Calculated properties

bare copper(111) versus amorphous SiO2, OH coverage 4.1 nm⁻², initial uptake of TiBr4 with no inhibitor, precursor at 10 Pa / transition-state theory on r2SCAN+rVV10 (no better than guessing on published processes) (remark: this method missed its lab check on sticking probabilities; first steps on ideal surfaces, not a film's selectivity; one patch of a glass that a learned potential made; the limits are for a further step that takes 1 s or no time; the reference surface relaxed to a lower form; the slab has a lower form; this approach missed its lab check on selectivity; uptake on Cu(111) is rough; uptake on SiO2 is rough) / lower limit of log_10[R_uptake(Cu(111))/R_uptake(SiO2)] at 400 °C 0.9 / lower limit of log_10[R_uptake(Cu(111))/R_uptake(SiO2)] at 550 °C -1.3 / upper bound on log10 of the uptake-rate ratio, Cu(111) to SiO2, at 400 °C 3.2 / upper bound on log10 of the uptake-rate ratio, Cu(111) to SiO2, at 550 °C 3.4